Q: What does DFT (PBEsol) give for diffusion of the O self-interstitial along the Σ5 (310)[001] symmetric tilt grain boundary in rock-salt MgO (charge -2) (remark: the same calculation in r2SCAN missed its lab check; no finite-size charge correction)?
A: The [001] migration barrier is 0.35 eV, the [1-30] migration barrier is 2.52 eV and the lowest-direction migration energy relative to bulk is 0.03 eV.

Q: What does PBEsol on r2SCAN geometries give for V migration by the vacancy mechanism in ZrB2 (P6/mmm) (on Zr's site, paired with a vacancy of Zr) (remark: not checked against measurements; activation energies built on it missed their lab check)?
A: The barrier to migration parallel to the (001) plane is 5.80 eV, the E_m (3D), upper bound is 8.42 eV and the energy of the highest solute–vacancy exchange transition state above the lowest-energy solute–vacancy pair is 5.38 eV.

Task: estimate the PBEsol on r2SCAN geometries result for vacancy-assisted Be migration in cubic trinickel silicide (Pm-3m, no. 221) (on Ni's site, paired with a vacancy of Ni) (remark: not checked against measurements; an upper bound; activation energies built on it missed their lab check).
Answer: 3D migration barrier 1.06 eV and energy of the highest solute–vacancy exchange transition state above the lowest-energy solute–vacancy pair 0.89 eV

Task: estimate the r2SCAN meta-GGA result for vacancy-assisted Y migration in cubic ruthenium monoaluminide (Pm-3m, no. 221) (on Ru's site, paired with a vacancy of Ru) (remark: not checked against measurements; an upper bound; activation energies built on it missed their lab check).
Answer: 3D migration barrier 2.18 eV and energy of the highest solute–vacancy exchange transition state above the lowest-energy solute–vacancy pair 1.18 eV

Task: estimate the PBEsol on r2SCAN geometries result for vacancy-assisted Ni migration in hexagonal niobium(III) nitride (P-6m2, no. 187) (on N's site, paired with a vacancy of N) (remark: not checked against measurements; activation energies built on it missed their lab check).
Answer: barrier to migration parallel to the (001) plane 2.46 eV, E_m (3D), upper bound 5.53 eV and energy of the highest solute–vacancy exchange transition state above the lowest-energy solute–vacancy pair 0.50 eV

Task: estimate the RPBE on r2SCAN geometries result for vacancy-assisted Rh migration in hexagonal titanium (P63/mmc, no. 194) (on Ti's site, paired with a vacancy of Ti) (remark: not checked against measurements; a lower path may be missing).
Answer: 3D migration barrier 0.62 eV and energy of the highest solute–vacancy exchange transition state above the lowest-energy solute–vacancy pair 0.63 eV

Task: estimate the r2SCAN meta-GGA result for diffusion of the pair of substitutional Ti and a vacancy on Si sites in bulk fluorite NiSi2 (remark: not checked against measurements).
Answer: barrier to migration 1.37 eV

Task: estimate the PBEsol on r2SCAN geometries result for Fe hopping between interstitial positions in hexagonal tantalum(III) nitride (P-6m2, no. 187) (remark: not checked against measurements; a lower path may be missing).
Answer: barrier to migration parallel to the (001) plane 4.04 eV, E_m (3D), upper bound 4.17 eV and solution energy at the highest saddle point, relative to bulk Fe 10.78 eV

Q: What does DFT (PBEsol) give for diffusion of the pair of substitutional In and a vacancy on Al sites along the Σ3 (112)[1-10] symmetric tilt grain boundary in L12 Al3Sc (remark: not checked against measurements)?
A: The [1-10] migration barrier is 1.11 eV, the [11-1] migration barrier is 1.06 eV, the lowest-direction migration energy relative to bulk is 0.02 eV and the migration barrier in the easiest direction minus the bulk's, plus the segregation energy is -0.34 eV.

Q: What does r2SCAN meta-GGA give for K hopping between interstitial positions in θ-aluminum(III) oxide (C2/m, no. 12) (path: the lowest for long-range travel along one line, charge +1) (remark: not checked against measurements)?
A: The activation barrier for hopping is 0.74 eV, the migration volume ΔV_m = ∂E_m/∂P is 2.1 Å3, the dE_m/dε for in-plane biaxial strain, (001) plane (ε > 0 in tension) is -362 meV/% and the change in migration barrier per unit tensile strain, uniaxial stress along [100] is -126 meV/%.

Task: estimate the PBEsol on r2SCAN geometries result for V_Ti-mediated La_Ti diffusion in tetragonal Ti2CN (I41/amd, no. 141) (an ordered alloy) (remark: not checked against measurements; activation energies built on it missed their lab check).
Answer: barrier to migration parallel to the (001) plane 4.46 eV, E_m (3D), upper bound 4.54 eV and energy of the highest solute–vacancy exchange transition state above the lowest-energy solute–vacancy pair 2.36 eV

Q: What does PBEsol on r2SCAN geometries give for vacancy-assisted Na migration in hexagonal tantalum diboride (P6/mmm, no. 191) (on Ta's site, paired with a vacancy of Ta) (remark: not checked against measurements; a structure wasn't relaxed in its final electronic state; activation energies built on it missed their lab check)?
A: The barrier to migration parallel to the (001) plane is 6.90 eV, the E_m (3D), upper bound is 9.10 eV and the energy of the highest solute–vacancy exchange transition state above the lowest-energy solute–vacancy pair is 3.41 eV.

Task: estimate the r2SCAN meta-GGA result for He migration by the interstitial mechanism in Ta (Im-3m) (path: the lowest for long-range travel).
Answer: activation barrier for hopping 0.10 eV

Q: What does RPBE give for diffusion of the interstitial C along the coincidence interface of RuAl(110) with N-terminated TiN(111) (matched at 13:21 surface cells, rotated by 11.3°, TiN strained by 1.7% and -1.2%) (remark: the same calculation in r2SCAN missed its lab check; an idealized interface)?
A: The [001] migration barrier is 1.78 eV, the [1-10] migration barrier is 1.78 eV, the lowest-direction migration energy relative to bulk is 0.23 eV and the migration barrier in the easiest direction minus the bulk's, plus the segregation energy is -0.06 eV.

Task: estimate the DFT (PBEsol) result for atomic Mo adsorbed on the Mo/Si-terminated surface of (103)-oriented C11b MoSi2 (ideal cut) (remark: the same calculation in r2SCAN missed its lab check on pure metals' adatoms; its lowest form is Mo on Si's site plus Si adatom; a lower path may exist; this ideal face wouldn't be stable in equilibrium).
Answer: activation energy for migration across [010] 1.52 eV and transition-state energy relative to the unreconstructed defect for migration perpendicular to [010] 0.73 eV

Q: What does PBEsol on r2SCAN geometries give for vacancy-assisted Ca migration in cubic elemental rhodium (Fm-3m, no. 225) (on Rh's site, paired with a vacancy of Rh) (remark: not checked against measurements)?
A: The 3D migration barrier is 1.99 eV, the energy of the highest solute–vacancy exchange transition state above the lowest-energy solute–vacancy pair is 0.31 eV and the vacancy–solute binding energy, positive for attraction is 0.53 eV.

Q: What does PBEsol on r2SCAN geometries give for vacancy-assisted Mo migration in hexagonal hafnium diboride (P6/mmm, no. 191) (on Hf's site, paired with a vacancy of Hf) (remark: not checked against measurements; a lower path may be missing; activation energies built on it missed their lab check)?
A: The barrier to migration parallel to the (001) plane is 6.92 eV and the energy of the highest solute–vacancy exchange transition state above the lowest-energy solute–vacancy pair is 6.92 eV.

Q: What does r2SCAN meta-GGA give for diffusion of the interstitial F in bulk CoSi2 (remark: this method missed its lab check; some host atoms leave their sites in the lowest form)?
A: The barrier to migration is 1.57 eV.

Q: What does PBEsol on r2SCAN geometries give for Re hopping between interstitial positions in hexagonal niobium diboride (P6/mmm, no. 191) (remark: not checked against measurements)?
A: The barrier to migration parallel to the (001) plane is 2.91 eV, the E_m (3D), upper bound is 3.54 eV, the solution energy at the highest saddle point, relative to bulk Re is 11.84 eV, the energy of the true interstitial relative to the lowest-energy configuration, in which it occupies a host site is 3.12 eV and the migration barrier for purely interstitial diffusion, without occupying a host lattice site is -0.02 eV.

Task: estimate the r2SCAN meta-GGA result for diffusion of the pair of substitutional W and a vacancy on Si sites along the (113) twin boundary in C54 TiSi2 (with a the shortest axis and c the longest) (remark: not checked against measurements; a lower path may exist).
Answer: [1-10] migration barrier 1.30 eV, lowest-direction migration energy relative to bulk 0.34 eV and migration barrier in the easiest direction minus the bulk's, plus the segregation energy -2.96 eV

Q: What does optB86b-vdW on r2SCAN geometries give for vacancy-assisted Cr migration in hexagonal zirconium (P63/mmc, no. 194) (on Zr's site, paired with a vacancy of Zr) (remark: not checked against measurements)?
A: The barrier to migration parallel to the (001) plane is 0.76 eV, the E_m (3D), upper bound is 0.76 eV, the energy of the highest solute–vacancy exchange transition state above the lowest-energy solute–vacancy pair is 0.76 eV and the vacancy–solute binding energy, positive for attraction is 0.00 eV.

Q: What does r2SCAN meta-GGA give for vacancy-assisted Bi migration in hexagonal niobium disilicide (P6222, no. 180) (on Si's site, paired with a vacancy of Si) (remark: not checked against measurements; activation energies built on it missed their lab check)?
A: The migration barrier E_m (∥ [001]) is 1.30 eV, the E_m (3D), upper bound is 1.47 eV and the energy of the highest solute–vacancy exchange transition state above the lowest-energy solute–vacancy pair is 0.59 eV.

Q: What does optB86b-vdW on r2SCAN geometries give for Ga hopping between interstitial positions in hexagonal tungsten monocarbide (P-6m2, no. 187) (remark: not checked against measurements)?
A: The barrier to migration parallel to the (001) plane is 1.96 eV, the E_m (3D), upper bound is 5.36 eV and the solution energy at the highest saddle point, relative to bulk Ga is 10.07 eV.

Task: estimate the PBEsol on r2SCAN geometries result for Au migration by the interstitial mechanism in Ta5N6 (P63/mcm) (remark: not checked against measurements; may be a little too low, as the path may rely on the cell's periodic images).
Answer: barrier to migration parallel to the (001) plane 3.77 eV, E_m (3D), upper bound 6.42 eV and solution energy at the highest saddle point, relative to bulk Au 9.82 eV

Q: What does r2SCAN meta-GGA give for vacancy-assisted Fe migration in hexagonal vanadium aluminium carbide (P63/mmc, no. 194) (on Al's site, paired with a vacancy of Al) (remark: not checked against measurements; activation energies built on it missed their lab check)?
A: The barrier to migration parallel to the (001) plane is 0.97 eV and the energy of the highest solute–vacancy exchange transition state above the lowest-energy solute–vacancy pair is 0.97 eV.

Task: estimate the PBEsol on r2SCAN geometries result for vacancy-assisted Hf migration in hexagonal titanium diboride (P6/mmm, no. 191) (on Ti's site, paired with a vacancy of Ti) (remark: not checked against measurements; activation energies built on it missed their lab check).
Answer: barrier to migration parallel to the (001) plane 6.72 eV, E_m (3D), upper bound 10.93 eV and energy of the highest solute–vacancy exchange transition state above the lowest-energy solute–vacancy pair 6.72 eV

Task: estimate the PBEsol on r2SCAN geometries result for Sb hopping between interstitial positions in hexagonal dipalladium silicide (P-62m, no. 189) (remark: not checked against measurements; a lower, disordered structure isn't counted).
Answer: migration barrier E_m (∥ [001]) 3.40 eV, E_m (3D), upper bound 3.87 eV and solution energy at the highest saddle point, relative to bulk Sb 4.62 eV

Q: What does DFT (PBEsol) give for diffusion of the pair of substitutional Cl and a vacancy on Si sites in bulk tetragonal WSi2 (remark: the same calculation in r2SCAN missed its lab check)?
A: The barrier to migration is 1.37 eV.

Task: estimate the RPBE on r2SCAN geometries result for Co hopping between interstitial positions in cubic trimolybdenum silicide (Pm-3n, no. 223) (remark: not checked against measurements).
Answer: 3D migration barrier 0.73 eV and solution energy at the highest saddle point, relative to bulk Co 5.02 eV

Task: estimate the RPBE result for F interstitial transport along the (101) twin in MnP-structured NiSi (remark: not checked against measurements; a path might leave an antisite behind; some host atoms leave their sites in the lowest form).
Answer: [010] migration barrier 1.35 eV, [-101] migration barrier 1.40 eV, lowest-direction migration energy relative to bulk 0.75 eV and migration barrier in the easiest direction minus the bulk's, plus the segregation energy -1.47 eV

Q: What does optB86b-vdW on r2SCAN geometries give for vacancy-assisted Y migration in tetragonal Ru2Al3 (I4/mmm, no. 139) (on Ru's site, paired with a vacancy of Ru) (remark: not checked against measurements; an upper bound; activation energies built on it missed their lab check)?
A: The barrier to migration parallel to the (001) plane is 3.32 eV, the E_m (3D), upper bound is 6.79 eV and the energy of the highest solute–vacancy exchange transition state above the lowest-energy solute–vacancy pair is 3.32 eV.

Task: estimate the PBEsol on r2SCAN geometries result for vacancy-assisted Ca migration in tetragonal iridium(IV) oxide (P42/mnm, no. 136) (on Ir's site, paired with a vacancy of Ir) (remark: not checked against measurements; a structure wasn't relaxed in its final electronic state; activation energies built on it missed their lab check).
Answer: 3D migration barrier 4.54 eV and energy of the highest solute–vacancy exchange transition state above the lowest-energy solute–vacancy pair 1.84 eV